α-zirconium monosilicide (space group Pnma), point defect C<sub>i</sub> (q = 0), 32-atom host supercell, Zr-rich regime by r2SCAN (remark: doubtful: it includes the strain energy of another functional's geometry) -> defect formation enthalpy ΔH<sub>f</sub> 1.8 eV
boron monoarsenide (BAs), point defect V<sub>As</sub> (q = 0) in a sheet, 32-atom host supercell, B-rich regime by PBEsol -> defect formation enthalpy ΔH<sub>f</sub> 6.7 eV
Ga<sub>3</sub>P<sub>2</sub>As (space group P3m1), point defect P<sub>Ga</sub> (q = 0) (next to 3 As and 1 P), 24-atom host supercell, chemical potentials taken from the elemental phases by SevenNet-l3i5 (machine-learned potential) -> defect formation enthalpy ΔH<sub>f</sub> 1.6 eV
Al<sub>3</sub>Ga<sub>2</sub>PSb<sub>4</sub> (space group Cm), point defect V<sub>Al</sub> (q = 0) (next to 4 Sb), 30-atom host supercell, chemical potentials taken from the elemental phases by PET-OMat-S (machine-learned potential) -> defect formation enthalpy ΔH<sub>f</sub> 2.0 eV